Simulation summary

rVV10 run on C2H2N6O4 [P21/c], at 6 GPa (remark: without LO-TO splitting) finished: highest phonon wavenumber at q = 0 (without LO–TO splitting) = 3136 1/cm
r2SCAN run on Ta5Ti3 [Im-3m] (remark: without LO-TO splitting) finished: highest phonon wavenumber at q = 0 (without LO–TO splitting) = 221 1/cm
HSE06 run on B1 TlCl (remark: without LO-TO splitting) finished: highest phonon wavenumber at q = 0 (without LO–TO splitting) = 62 1/cm [experiment: TlCl (Pm-3m): zone-centre TO phonon 63.7 cm⁻¹ (table mostly at 300 K)]
HSE06+D3(BJ) run on C₃₂H₁₆O₆ [P2₁/c, monoclinic], at p = 3 GPa (remark: doubtful: the cell isn't fully relaxed; without LO-TO splitting) finished: highest phonon wavenumber at q = 0 (without LO–TO splitting) = 3281 1/cm
CHGNet 0.3.0+D3(BJ) (machine-learned potential) run on Sr₃Al₃Si₂VO₁₄ [P321, trigonal] (remark: without LO-TO splitting) finished: highest phonon wavenumber at q = 0 (without LO–TO splitting) = 914 1/cm
PET-MAD-S 1.6 (machine-learned potential) run on AgCuHgGeS₄ [I4̄, tetragonal] (remark: without LO-TO splitting) finished: highest phonon wavenumber at q = 0 (without LO–TO splitting) = 347 1/cm
PBEsol run on HgInPSe [R3m, rhombohedral] (remark: without LO-TO splitting) finished: highest phonon wavenumber at q = 0 (without LO–TO splitting) = 300 1/cm
PBEsol run on Hg₂BeTe₃ [I4/mmm, tetragonal] (remark: without LO-TO splitting) finished: highest phonon wavenumber at q = 0 (without LO–TO splitting) = 265 1/cm